Simulation summary

[DFT-r2SCAN] rhombohedral LaAlO3 (R-3c), interstitial H, in the lowest form on its migration path (remark: rough, as the host's stress is far from linear; a rival form or path lies close; not checked against measurements): minimum principal component of the elastic dipole tensor, charge state +1, Fermi level at the valence band maximum (positive for expansion) = 1.0 eV, middle eigenvalue of the elastic dipole tensor, charge state +1, EF at the valence band maximum (positive for lattice expansion) = 3.2 eV, largest principal value of the elastic dipole tensor in charge state +1 with the Fermi level at the VBM (positive for lattice expansion) = 11.2 eV
[DFT-r2SCAN] amorphous indium-gallium oxide (1:1 In:Ga), O atom (bonded to 2 In and 2 Ga; 2.80 Å from the defect) at interstitial H (charge -1; as H on metal; nearest metals Ga at 1.6 Å, Ga at 2.0 Å, Ga at 2.8 Å, In at 3.2 Å and In at 3.2 Å) (remark: such values missed their lab check; a learned potential made the glass; usually not the lowest form at this charge): ¹⁷O quadrupole coupling constant (C_Q) = 3.19 MHz, electric field gradient asymmetry parameter = 0.09
[ωB97M-V/SMD//B3LYP-D4] Si-Si scission by OH⁻(aq) (Si model cluster: Si(SiH3)F2-SiH3), associative attack at 1 molar etchant, with 3 more water molecules included explicitly (remark: this method missed its lab check): ΔG of the reactant complex vs. separated reactants (25 °C) = 26.8 kJ mol⁻¹, Gibbs free energy of the first transition state (Si-O bond formation and 2 H transfers) relative to the separated reactants at 25 °C = 31.5 kJ mol⁻¹, Gibbs energy change from the separated reactants to the first intermediate (adduct) at 25 °C = -56.8 kJ mol⁻¹, Gibbs energy change from the separated reactants to transition state 2 (Si–Si bond scission) at 25 °C = -13.4 kJ mol⁻¹, Gibbs energy of the 2nd intermediate with respect to the infinitely separated reactants at 25 °C (bond ruptured, new group attached to the centre) = -23.5 kJ mol⁻¹, ΔG(separated reactants → TS3) at 25 °C with 2 H transfers in TS3 = -14.2 kJ mol⁻¹
[ωB97M-V//ωB97X-D3(BJ)] gas-phase fragmentation of the Fe(CO)⁻ anion to Fe⁻ + CO (remark: not checked against measurements; unsure, as CCSD(T) disagrees; spin-contaminated): dissociation energy at 0 K = 0.76 eV
[B2GP-PLYP-D3(BJ)//ωB97X-D3(BJ)] the gas-phase dissociative electron attachment e⁻ + TaF5(py) → TaF4(py) + F⁻, py: pyridine (remark: not checked against measurements): 0 K thermochemical threshold energy = 3.01 eV
[rev-vdW-DF2] VF2 (P42/mnm) (remark: has imaginary modes; open d shells are described poorly without a U; on a k-mesh that can miss the band edges): theoretical bandgap energy = 1.22 eV
[HSE06 (partly with r²SCAN force constants) + T-matrix] wurtzite AlN (No. 186), Se_N center, q = -1 (remark: not checked against measurements; the defect's scattering is probably a little low; a weak resonance can come from the cell's size): frequency of resonant phonon scattering = 4.2 THz
[transition-state theory on HSE06-D3(BJ)//r²SCAN+rVV10] amorphous SiO2 film surface with an areal OH density of 4.1/nm², reaction O-[C5H13O2Si]* + Hf(OtBu)4 → O-Hf(OtBu)3* + [C5H13O2Si]OtBu (Hf(OtBu)4 = tetrakis(tert-butoxo)hafnium) at a full inhibitor layer of trimethoxy(propyl)silane (bound by Si(nPr)(OMe)3 + H* → SiC5H13O2* + CH4O; 2.8 per nm²), surface cell area 1.45 nm², p = 10 Pa (remark: not checked against measurements; from a constrained structure, not a true saddle; one patch of a glass that a learned potential made; the final products' energy is unknown; the slab has a lower form; with estimated vibrations): log10 of the net rate per site in s⁻¹ at 150 °C, ignoring competing reactions = -67.4, log10 of the net rate per site in s⁻¹ at 250 °C, ignoring competing reactions = -56.1, log10 of the net rate per site in s⁻¹ at 350 °C, ignoring competing reactions = -48.4